Within transition-state theory on rev-vdW-DF2//r2SCAN+rVV10 (no better than guessing on published processes), the initial uptake of pentakis(dimethylamido)tantalum after the inhibitor acetylacetone (enol) (100 Pa; a full layer wherever it stays) on bare Cu(111) versus methylated amorphous SiO2 (a model of SiOCH), with 2.8 Si-CH3 and 1.4 OH per nm² (precursor partial pressure 10 Pa) (remark: this method missed its lab check on sticking probabilities; first steps on ideal surfaces, not a film's selectivity; one patch of a glass that a learned potential made; the slab may have a lower form; this approach missed its lab check on selectivity; uptake on Cu(111) may be too high) is found to have a log10 of the uptake rate ratio of Cu(111) to SiOCH at 150 °C of -0.9, a log10 of the uptake rate ratio of Cu(111) to SiOCH at 250 °C of -1.8 and a log10 of the uptake rate ratio of Cu(111) to SiOCH at 350 °C of -2.2.